DFT results

crystal; space group; theory; bulk modulus K [GPa]
HoPd2Pb; Fm-3m; DFT-r2SCAN; 110
CdZn3Se4; No. 215; r²SCAN+rVV10; 64